Calculated properties

At the scalar-relativistic MP2 level, an isolated pair of neutral Re and Tl atoms (lowest electronic state found, classical scattering by the repulsive part of the potential, by centre-of-mass energy) (remark: not checked against measurements; less sure, as one determinant describes the pair poorly) shows a momentum-transfer cross section at 100 eV of 5.97 Å² and a momentum-transfer cross section at 300 eV of 3.89 Å².